r2SCAN+rVV10 predicts that trigonal Zr6TaIn3C6Bi2 (space group P-3m1, No. 164) (face: (0 1 8)) has a {018} Wulff area fraction of 30 %. DFT (PBEsol) gives hexagonal Fe3SnGe2 (space group P6/mmm, No. 191) a largest local moment of 1.30 μ_B, a saturation magnetic polarisation Js of 0.00 T, an abs(P(EF)) of 0.00 % and a ferromagnetic stabilization energy relative to the lowest competing magnetic order of -11 meV per magnetic atom. DFT (PBEsol) predicts that tetragonal Sc3AsSe (space group P4/nmm, No. 129) has an average volume per atom of 19.4 Å3/atom. r2SCAN meta-GGA gives Sc4NiAu3Pb4 (space group P-43m) a shear modulus of 39 GPa and a Young's modulus of 103 GPa.